Computed values

Formula & Symmetry & Case & Functional & Remark & Formation energy per atom [eV per atom] \\
\hline
Al7Mo6 & R-3m, No. 166 & - & PET-OMat-S (machine-learned potential) & - & -0.11 \\
NiAgCu2In2 & P3m1 & - & rMS-RPBEl & - & 0.00 \\
GeHgLi2S3Se & P1, No. 1 & P1 ordered phase, 50% dissimilar pairs & AM05 & doubtful: it includes the strain energy of another functional's geometry & -0.80 \\
Ba3HfP6Zr2 & C2/m, No. 12 & - & BEEF-vdW & - & -1.16 \\
HfPdNi2Si4 & Pm & - & mBEEF & doubtful: it includes the strain energy of another functional's geometry & -0.41 \\
O4Sr & P2/m, No. 10 & - & RPA@r²SCAN & - & -1.05 \\
NbSe8W3 & P-6m2, No. 187 & - & r²SCAN-L & doubtful: it includes the strain energy of another functional's geometry & -0.65 \\
ordered In0.6Ga0.4P & C2, No. 5 & - & DFT-LDA & doubtful: it includes the strain energy of another functional's geometry & -0.28 \\